formula  space group  system  functional  remark  result
BaNb2O6  P-3  H interstitial (H_i)  r2SCAN, against HSE06's band edges  -  donor ionization energy 1.37 eV; acceptor level above the VBM 4.14 eV; deepest defect transition level, from the nearer of the VBM and CBM 1.37 eV; E_f(H_i⁺) at the VBM referenced to H2(g) -2.46 eV
SmAlO3 perovskite  -  Li interstitial (Li_i)  r2SCAN, against HSE06's band edges  4f levels left out  donor ionization energy 0.59 eV; deepest defect transition level, from the nearer of the VBM and CBM 0.59 eV
HgBe2Te3  I-4m2  H interstitial (H_i)  r2SCAN+rVV10, against HSE06's band edges  -  donor ionization energy 1.43 eV; acceptor level above the VBM 0.49 eV; deepest defect transition level, from the nearer of the VBM and CBM 0.49 eV; H⁺ interstitial formation energy at the valence band edge 1.39 eV
BaCa4Te5  R-3m  missing Te atom (v_Te)  r2SCAN+rVV10, against HSE06's band edges  -  donor ionization energy 0.17 eV; deepest defect transition level, from the nearer of the VBM and CBM 1.00 eV
CaPbCdF6  P3m1  La on Ca's site  r2SCAN+rVV10, against HSE06's band edges  -  donor ionization energy 0.55 eV; deepest defect transition level, from the nearer of the VBM and CBM 0.55 eV
CuZnAl2GeSi2BN8  Pc  substitutional Fe on the Al site (Fe_Al)  r2SCAN, against HSE06's band edges  -  donor ionization energy 3.67 eV; acceptor level above the VBM 2.00 eV; deepest defect transition level, from the nearer of the VBM and CBM 1.76 eV
chalcopyrite-type CuPN2  -  H interstitial (H_i)  r2SCAN+rVV10, against HSE06's band edges  -  donor ionization energy 1.11 eV; acceptor level above the VBM 2.16 eV; deepest defect transition level, from the nearer of the VBM and CBM 1.11 eV
LaYO3  Ibca  K interstitial (K_i)  r2SCAN, against HSE06's band edges  -  donor ionization energy 0.95 eV; deepest defect transition level, from the nearer of the VBM and CBM 0.95 eV
Cu4Al4TeS7  Pm  H interstitial (H_i)  r2SCAN, against HSE06's band edges  -  donor ionization energy 1.40 eV; E_f(H_i⁺) at the VBM referenced to H2(g) 1.68 eV